Simulation summary

Task: estimate the r²SCAN with half a core hole result for an O atom (neighbours Ga at 1.83 Å (which has 4 O), Zn at 1.89 Å (4 O), Ga at 2.00 Å (4 O), In at 2.65 Å (6 O); 2.06 Å from the defect) at an O vacancy (charge +2; the missing O was bonded to 2 Ga and 1 Zn; nearest metals Ga at 1.9 Å, Zn at 1.9 Å, Ga at 2.0 Å, Zn at 3.2 Å and Zn at 3.3 Å) in amorphous InGaZnO4 (cooled at 3 K/ps) (1 eV broadening, energy scale calibrated to ZnO's measured peak) (remark: such values missed their lab check; a learned potential made the glass).
Answer: O K-edge onset energy (σ = 0.25 Mb) 532.55 eV, centre of gravity of the oxygen K-edge X-ray absorption spectrum over 528–548 eV 538.91 eV, photon energy of the 1st of 2 absorption maxima at the oxygen K edge 535.0 eV and O K-edge NEXAFS peak energy (2nd peak out of 2) 543.6 eV